DFT results

crystal & symmetry & case & measured & functional & result \\
\hline
rhombohedral NaCdI$_{3}$ & R-3, rhombohedral & - & - & HSE06 hybrid DFT & a-axis lattice constant 7.717 Å; lattice parameter c 21.64 Å; crystal density 4.608 g cm⁻³; average nearest-neighbor distance 3.024 Å; distance from cadmium to the closest atom in its first coordination shell 2.988 Å; largest Cd–ligand distance in the first coordination shell 3.039 Å \\
tetragonal Co$_{2}$Pt$_{2}$PdNi & P4mm, tetragonal & +1.5% (001) biaxial strain, out-of-plane dimension fixed & - & DFT-LDA & magnetic moment 0.9 μB per atom \\
orthorhombic Sr$_{2}$BiI & Imma, orthorhombic & - & - & r2SCAN meta-GGA & average volume per atom 41 Å^3/atom \\
trigonal silicon carbide & P3m1, trigonal & under +0.75% shear between [11-20] and [0001] & unstrained SiC (4H, P63mc): band gap = 3.23 eV (approximate) & HSE06 hybrid DFT & calculated band gap 2.6 eV \\
beta-aluminum titanate & Cmcm, orthorhombic & - & - & DFT (PBEsol) & calculated lowest direct band-gap energy E$_{dir}$ 3.296 eV \\
hexagonal TiVAs & P-62m, hexagonal & with the lattice vectors of TiCrAs & - & DFT (PBEsol) & magnetic moment 0.2 μB per atom \\
rhombohedral Mg$_{2}$LuSbO$_{6}$ & R3, rhombohedral & - & - & DFT (PBEsol) & enthalpy of formation -2.6 eV/atom \\
CuFeBr2I2 & P1 & - & - & DFT (PBEsol) & magnetic moment 0.0 μB per atom \\
rhombohedral ScNi$_{2}$TaO$_{6}$ & R3, rhombohedral & - & - & r2SCAN meta-GGA & enthalpy of formation -2.5 eV/atom \\
orthorhombic Sc$_{3}$Hf$_{2}$ZrRu$_{3}$Ir$_{3}$ & Imm2, orthorhombic & - & - & rev-vdW-DF2 & D(E) averaged from about 0.4 eV below to about 0.4 eV above E$_{F}$ 0.341 states/eV per atom \\
tetragonal ordered Hf$_{0.5}$Ti$_{2.5}$Sn$_{2}$ & P4/m, tetragonal & - & - & HSE03 & calculated band gap 0.0 eV \\
tetragonal TaRh & P4/nmm, tetragonal & - & - & HSEsol & D(E) averaged from about 0.2 eV below to about 0.2 eV above E$_{F}$ 0.583 states/eV per atom; Fermi-surface average of v$_{F}$ 5.555 10⁵ m/s \\